First-principles data

| compound | symmetry | functional | average volume per atom [Å3/atom] |
|---|---|---|---|
| Ta2WGe2 | P4/mbm, #127 | optB88-vdW | 16.5 |